| Crystal | Symmetry | Case | Functional | Calculated band gap [eV] | expt. |
|---|---|---|---|---|---|
| MgBeF₄ | Cmcm | - | r2SCAN0 | 11.13 | - |
| KPdS₂ | C2/m | start: r²SCAN | GW (G₀W₀@r2SCAN) | 2.15 | - |
| Gd3Ni2 | Cmcm | - | PBE | 0.00 | - |
| Ti₂Rh | I4/mcm | - | r2SCAN | 0.00 | Ti2Rh (phase not stated): band gap 0 eV (a metal, no gap) |
| InAlSnCl₆ | Pna2₁ | - | r2SCAN | 3.86 | - |
| CsCd₂AlTe₄ | P2 | - | r2SCAN | 1.93 | - |
| Nb2Mo2O11 | Imm2 | - | HSE06 | 3.22 | - |
| Ba₃Bi₂TeO₉ | C2 | - | r2SCAN | 1.57 | - |
| Rb₅AuSn₄ | P1̄ | - | HSE06 | 1.27 | - |
| BaSn₂P₂ | P6₃/mmc | no spin | r2SCAN | 0.00 | - |
| Sr₂As₂O₂Se₃ | C2/c | - | HSE06 | 2.28 | - |
| sodium hexafluorobismuthate | R3̄ | - | HSE06 | 5.30 | - |
| K₂Pb₂Si₂O₇ | P3̄m1 | - | r2SCAN | 3.64 | - |
| KHgF₃ | R3c | - | HSE06 | 2.82 | - |
| sodium metaborate | P2₁/c | - | HSE06 | 5.93 | - |
| Sr₂CaBr₆ | P2₁/c | - | DD-r2SCANH with spin-orbit coupling | 7.08 | - |